Calculated properties

PBEsol gives Si: the Si(001) surface with 1 B, 1 Cl and 2 Si added, structure 475bb0 an energy from the start of 0.46 eV.
r2SCAN predicts that HfO2: the (−111) surface of monoclinic HfO2 with 2 Cl, 2 F and 2 H added, structure b3480a has an energy from the start of -3.09 eV.